Calculated properties

formula & symmetry & case & method & remark & result \\
\hline
KAlS2 & P-4m2 & - & GAM & - & atomic volume 26.4 Å³ per atom \\
Ni$_{2}$LiSb & Fm$\bar{3}$m & - & DFT (PBEsol) & - & atomic volume 12.9 Å³ per atom \\
Al$_{2}$ZnAu$_{3}$ & P4/mmm & using the Ni$_{3}$ZnAl$_{2}$ cell parameters & DFT (PBEsol) & - & ρ(300 K) 6.3 μΩ cm \\
CoGeSi & F$\bar{4}$3m & - & DFT (LDA) & without LO-TO splitting & highest phonon wavenumber at q = 0 (without LO–TO splitting) 304 cm^-1 \\
Zn$_{4}$CdSTe$_{4}$ & I$\bar{4}$ & - & MACE-MPA-0 (machine-learned potential) & - & Hill shear modulus 19.70 GPa; VRH Young's modulus 51.61 GPa; C11 66.90 GPa; C12 31.37 GPa; C13 37.40 GPa; C33 60.51 GPa \\
TeO$_{2}$ & Fdd2 & +1% [010] uniaxial strain & hybrid DFT (HSE06) & - & distance from oxygen to the furthest atom in its first coordination sphere 2.121 Å; mean ε$_{trans}$ -0.351 % \\
TaZnN$_{2}$ & I4$_{1}$/amd & - & DFT (PBEsol) & - & atomic volume 10.2 Å³ per atom \\
MgRh6Si4 & P-6m2 & - & BLYP & - & N(E) within ~0.4 eV of E$_{F}$ 0.427 states/eV per atom \\
InPd$_{7}$ & I4/mmm & +1% [100] uniaxial strain & DFT (r2SCAN) & - & atomic volume 15.4 Å³ per atom \\
GaPd$_{7}$ & Fm$\bar{3}$m & using the Pd$_{7}$Sn cell parameters & hybrid DFT (HSE06) & without LO-TO splitting & highest phonon wavenumber at q = 0 (without LO–TO splitting) 216 cm^-1 \\
CaAuZn2 & R3m & - & WC & - & N(E) within ~0.2 eV of E$_{F}$ 0.464 states/eV per atom; average Fermi velocity 7.259 10⁵ m/s \\
HfSc$_{2}$SrO$_{6}$ & P$\bar{3}$m1 & - & DFT (PBEsol) & - & lattice parameter a 3.581 Å; length of lattice vector c 12.04 Å; calculated density 5.614 g/cm^3; average nearest-neighbor distance 2.065 Å \\